LAK ΔSCF on r²SCAN geometries predicts that an O atom (neighbours Zn at 2.09 Å (which has 4 O), In at 2.10 Å (7 O), In at 2.13 Å (5 O), In at 2.14 Å (6 O); 3.76 Å from the defect) at interstitial H (charge -1; as H on metal; nearest metals Zn at 1.7 Å, Zn at 1.8 Å, Ga at 3.1 Å, Zn at 3.1 Å and Ga at 3.2 Å) in amorphous In-Ga-Zn-O (In:Ga:Zn = 3:2:1) (remark: not checked against measurements; a learned potential made the glass; usually not the lowest form at this charge; without the cell's charged background, about 0.2 eV higher per unit of positive charge) has an O 1s binding energy relative to the average for oxygen in the defect-free film of -0.84 eV.
r²SCAN+rVV10 gives a C atom (in C5H2F5O2; bonded to 3 F and C) of reacted hexafluoroacetylacetone (enol) (split into C5H2F5O2 (on Al and N) and F (on Al)) on bare AlN(10-10) surface (1.08 nm⁻² coverage) (remark: other products may be lower) a shortest C-F bond distance of 1.30 Å, a length of the longest carbon–fluorine bond of 1.48 Å, a bond length d(C-C) of 1.53 Å and a height h above the top non-H atom of the adsorbate-free slab of 2.3 Å.